DFT results

We ran LDA+U on O1-NiO₂ (P3̄m1, #164) (strained +4.5% in shear between [112̄0] and [0001]) (remark: doubtful: it relaxed to a cell whose proportions differ from the given one's by over 8%) and found that its calculated band gap is 1.03 eV.

We ran HSE06 on ordered ZrIn₀.₅Al₀.₅ (P4/mmm, #123) (-1% isotropic strain within the (100) plane) (remark: without LO-TO splitting) and found that its highest zone-center phonon is 310 cm⁻¹.

We ran BEEF-vdW on MoSe₂ (Pa3̄, #205) and found that its density of states within about 0.4 eV of the Fermi level is 0.318 states/eV per atom, its spin polarisation near the Fermi level is -45.36 % and its largest spin moment on one atom is 2.006 μB.

We ran HISS on In3Al2As3Sb2 (R3m) and found that its calculated smallest direct gap is 0.496 eV.

When BiScS₃ (R3c, #161) (under uniaxial strain of +0.8% in the [11̄00] direction) is calculated with r²SCANh, the volume is 24.0 Å³ per atom.

When Na₂Rb₃CsP₂ (P3m1, #156) is calculated with r²SCAN, the highest zone-centre vibration of the computed cell is 176.5 cm⁻¹ and the energy of mixing from Rb2NaP and Cs2NaP in the P63/mmc structure is 3.812 meV/atom.

We ran HSE06 on Al₄IrCoTi₄ (P1̄, #2) and found that its density of states within about 0.4 eV of the Fermi level is 0.411 states/eV per atom, its spin polarisation near the Fermi level is 7.32 % and its largest spin moment on one atom is 1.794 μB.

We ran HSEsol on PdPtMgSi (F4̄3m, #216) and found that its elastic constant C44 is 43.54 GPa, its Poisson's ratio (Hill average) is 0.413, its longitudinal speed of sound in a polycrystal is 4.559 km/s, its transverse speed of sound in a polycrystal is 1.758 km/s and its elastic Debye temperature is 245.6 K.

When wurtzite ZnO (strained +3% in shear between [11̄00] and [112̄0]) is calculated with HSE06, the lowest optical phonon at the zone centre (negative if imaginary) is 97.36 cm⁻¹.

We ran HSE06 on SbCrO3 (R3c) (remark: doubtful) and found that its calculated band gap is 3.98 eV.

We ran HSE06 on Ag₂Ru₄WTa (C2/m, #12) and found that its calculated band gap is 0.00 eV.

When NiHfSi (P4/nmm, #129) is calculated with r²SCAN, the formation energy is -0.86 eV per atom.